## orthorhombic In2Se3 (indium sesquiselenide) (Imm2), O on the Se site (O_Se), defect at 4d (0, 0.35, 0.21), synthesis conditions under which it forms most readily
r2SCAN+rVV10 with HSE06 band edges results
E_form (E_F at midgap): 1.05 eV

## tetragonal ordered Mg0.5Hg0.5SiP2 (I-4), Co on the Mg site (Co_Mg), at the allowed chemical potentials that minimize its formation energy
r2SCAN with HSE06 band edges results
E_form (E_F at midgap): 1.50 eV

## ilmenite-type CuVO3 (R-3), Cl on the O site (Cl_O), at the allowed chemical potentials that minimize its formation energy
r2SCAN with HSE06 band edges results
remark: further charges may be stable
E_form (E_F at midgap): 1.91 eV

## rhombohedral Sr7Zr(BO3)6 (R-3), Zr antisite on the Sr site (Zr_Sr), 3a (0, 0, 0), allowed μ_i giving the lowest defect ΔH_f
r2SCAN with HSE06 band edges results
E_form (E_F at midgap): -1.02 eV

## cubic ordered Ba0.25Sr0.75F2 (Pm-3m), Sr vacancy (V_Sr), at the allowed chemical potentials that minimize its formation energy
r2SCAN with HSE06 band edges results
remark: further charges may be stable
E_form (E_F at midgap): -1.19 eV

## tetragonal BaZnPF (P4/nmm), Ni on the Zn site (Ni_Zn), at the allowed chemical potentials that minimize its formation energy
r2SCAN with HSE06 band edges results
E_form (E_F at midgap): 0.89 eV

## tetragonal ordered BeGe0.5Si0.5As2 (I-4), Al on the Ge site (Al_Ge), at the allowed chemical potentials that minimize its formation energy
r2SCAN with HSE06 band edges results
E_form (E_F at midgap): 0.00 eV

## rhombohedral ZnGa4As4S (R3m), interstitial H atom (H_i), at the allowed chemical potentials that minimize its formation energy
r2SCAN with HSE06 band edges results
E_form (E_F at midgap): 1.98 eV